With r2SCAN, we obtain for a neutral V_Zr center in HfZrN in Pmn2_1, no. 31 (24 atoms/cell) a mean outward shift of the defect site's first shell of neighbours of 0.055 Å and a largest shift of a host atom of 0.129 Å.

With PBEsol, we obtain for a neutral Sc_Ga center in ordered Ga0.25Sc0.75N in Pmmm, no. 47 (32 atoms/cell) a mean outward shift of the defect site's first shell of neighbours of 0.018 Å and a largest shift of a host atom of 0.044 Å.

Calculations on a neutral V_Al center (site 2 of 4) in ordered In0.2Al0.8P in Cm, no. 8 (30 atoms/cell) with PBE yield a mean outward shift of the defect site's first shell of neighbours of -0.007 Å and a largest shift of a host atom of 0.107 Å.

Calculations on a neutral V_Te center in trigonal Te (27 atoms/cell) with LDA yield a mean outward shift of the defect site's first shell of neighbours of -0.076 Å and a largest shift of a host atom of 0.338 Å.

Calculations on a neutral Sn-on-In antisite (site 2 of 3) in Au2In3Sn in R3m (24-atom cell) with PBEsol yield a mean outward shift of the defect site's first shell of neighbours of 0.002 Å and a largest shift of a host atom of 0.023 Å.

With PBEsol, we obtain for a neutral V_Y center in LaYSi in I4/mmm, no. 139 (30 atoms/cell) a mean outward shift of the defect site's first shell of neighbours of -0.151 Å and a largest shift of a host atom of 0.595 Å.

Calculations on a neutral Y_Tb center in TbYGa4 in P6/mmm, no. 191 (24 atoms/cell) with PBEsol yield a mean outward shift of the defect site's first shell of neighbours of 0.005 Å and a largest shift of a host atom of 0.014 Å.

Calculations on a neutral Pd_Pt center (site 2 of 2) in PtPdSe2S2 in P-1, no. 2 (24 atoms/cell) with rev-vdW-DF2 yield a mean outward shift of the defect site's first shell of neighbours of 0.011 Å and a largest shift of a host atom of 0.029 Å.

Calculations on a neutral Mo vacancy in MoWN2 in P-6m2 (32-atom cell) with PBEsol yield a mean outward shift of the defect site's first shell of neighbours of 0.016 Å and a largest shift of a host atom of 0.122 Å.

Calculations on a neutral V_O center (site 4 of 4) in monoclinic LaTaO4 in P2_1/c, no. 14 (24 atoms/cell) with PBE yield a mean outward shift of the defect site's first shell of neighbours of 0.023 Å and a largest shift of a host atom of 0.163 Å.

With PBEsol, we obtain for a neutral In_P center (next to 3 Ga and 1 In) in ordered In0.5Ga0.5P in P3m1, no. 156 (36 atoms/cell) a mean outward shift of the defect site's first shell of neighbours of 0.181 Å and a largest shift of a host atom of 0.204 Å.

With PBE, we obtain for a neutral V_K center (10-fold site) in K2BaSi4 in Ima2, no. 46 (28 atoms/cell) a mean outward shift of the defect site's first shell of neighbours of -0.063 Å and a largest shift of a host atom of 1.565 Å.

With r2SCAN, we obtain for a neutral Y_Ta center in M'-YTaO4 (24 atoms/cell) a mean outward shift of the defect site's first shell of neighbours of 0.202 Å and a largest shift of a host atom of 0.369 Å.

Calculations on a neutral V_Sc center (site 3 of 3) in ordered Sc0.6In0.2Al0.2N in R3m, no. 160 (30 atoms/cell) with PBE yield a mean outward shift of the defect site's first shell of neighbours of 0.151 Å and a largest shift of a host atom of 0.169 Å.

With PBEsol, we obtain for a neutral V_Y center in YAl2 in Fd-3m, no. 227 (24 atoms/cell) a mean outward shift of the defect site's first shell of neighbours of 0.004 Å and a largest shift of a host atom of 0.215 Å.

Calculations on a neutral V_C center (next to 1 Si and 3 W) in WSiC2 in P3m1, no. 156 (36 atoms/cell) with PBEsol yield a mean outward shift of the defect site's first shell of neighbours of 0.050 Å and a largest shift of a host atom of 0.501 Å.

Calculations on a neutral Mo vacancy in WMoSTe3 in P3m1 (24-atom cell) with rVV10 yield a mean outward shift of the defect site's first shell of neighbours of -0.012 Å and a largest shift of a host atom of 0.174 Å.

Calculations on a neutral V_Ca center (next to 12 Al and 4 Cu) in Ca2CuAl7 in P4mm, no. 99 (40 atoms/cell) with PBEsol yield a mean outward shift of the defect site's first shell of neighbours of -0.024 Å and a largest shift of a host atom of 0.137 Å.

With r2SCAN, we obtain for a neutral Ti_Nb center in ordered TiTa0.5Nb0.5C2 in R3m, no. 160 (32 atoms/cell) a mean outward shift of the defect site's first shell of neighbours of -0.022 Å and a largest shift of a host atom of 0.024 Å.

Calculations on a neutral N_C center in Ti2CN in R-3m, no. 166 (+1.5% equibiaxial strain in (0001) ∥ cubic {111}, supercell size: 28 atoms) with LDA yield a mean outward shift of the defect site's first shell of neighbours of 0.005 Å and a largest shift of a host atom of 0.009 Å.

Calculations on a neutral V_Bi center in hexagonal Na3Bi in P6_3/mmc, no. 194 (24 atoms/cell) with r2SCAN yield a mean outward shift of the defect site's first shell of neighbours of 0.071 Å and a largest shift of a host atom of 0.490 Å.

With rev-vdW-DF2, we obtain for a neutral W_Mo center in ordered W0.5Mo0.5Se0.5Te1.5 in P3m1, no. 156 (24 atoms/cell) a mean outward shift of the defect site's first shell of neighbours of 0.000 Å and a largest shift of a host atom of 0.010 Å.

With PBE, we obtain for a neutral V_Cu center in theta-Al2Cu (24 atoms/cell) a mean outward shift of the defect site's first shell of neighbours of -0.056 Å and a largest shift of a host atom of 0.082 Å.

Calculations on a neutral V_Ta center (next to 2 Ge, 3 Si and 6 Ta) in ordered Ta5Ge1.5Si1.5 in Fmm2, no. 42 (32 atoms/cell) with PBE yield a mean outward shift of the defect site's first shell of neighbours of -0.050 Å and a largest shift of a host atom of 0.391 Å.

With PBE, we obtain for a neutral V_In center (3-fold site) in In2CTe in R3m, no. 160 ((0001) biaxial strain ε = -1% (indexed on the ordered crystal's axes), 28 atoms per cell) a mean outward shift of the defect site's first shell of neighbours of 0.505 Å and a largest shift of a host atom of 0.506 Å.

With r2SCAN, we obtain for a neutral V_W center in WMoCSi in P3m1, no. 156 (36 atoms/cell) a mean outward shift of the defect site's first shell of neighbours of 0.098 Å and a largest shift of a host atom of 0.184 Å.

Calculations on a neutral Ge vacancy in GeSi11 in P3m1 (48-atom cell) with LDA yield a mean outward shift of the defect site's first shell of neighbours of -0.337 Å and a largest shift of a host atom of 0.411 Å.

Calculations on a neutral S vacancy in MgCdS2 in R-3m (28-atom cell) with r2SCAN yield a mean outward shift of the defect site's first shell of neighbours of -0.188 Å and a largest shift of a host atom of 0.639 Å.

With PBEsol, we obtain for a neutral V_Os center in ordered Cs0.5Rb0.5Os2O6 in I-4m2, no. 119 (36 atoms/cell) a mean outward shift of the defect site's first shell of neighbours of 0.164 Å and a largest shift of a host atom of 0.489 Å.

With PBE, we obtain for a neutral Sb vacancy in La4BiSb in I4mm (30-atom cell) a mean outward shift of the defect site's first shell of neighbours of 0.027 Å and a largest shift of a host atom of 0.069 Å.

With PBEsol, we obtain for a neutral In-on-P antisite in In3PAs2 in I-4m2 (under -1.5% of biaxial strain in the (001) plane, 30-atom cell) a mean outward shift of the defect site's first shell of neighbours of 0.176 Å and a largest shift of a host atom of 0.258 Å.

Calculations on a neutral V_Mg center in ordered Mg0.5Zn0.5GeO3 in R3, no. 146 (40 atoms/cell) with PBE yield a mean outward shift of the defect site's first shell of neighbours of 0.082 Å and a largest shift of a host atom of 0.188 Å.